Computed values

Compound & System & Functional & Remark & O 1s XPS binding energy shift (initial-state approximation) referenced to the mean of all O sites in the defect-free film [eV] & Initial-state contribution to the O 1s binding energy shift, referenced to the same atom with no defect present [eV] \\
\hline
amorphous indium gallium oxide with an atomic In:Ga ratio of 1:5 & O atom (bonded to 1 In and 3 Ga; 2.59 Å from the defect) at interstitial H (charge -1; as H on metal; nearest metals Ga at 1.7 Å, In at 2.0 Å, Ga at 3.1 Å, Ga at 3.2 Å and Ga at 3.2 Å) & r2SCAN & not checked against measurements; a learned potential made the glass; usually not the lowest form at this charge; includes a lasting rearrangement of the glass; without the cell's charged background, about 0.2 eV higher per unit of positive charge; with the core hole its sign may differ & -0.43 & -0.07 \\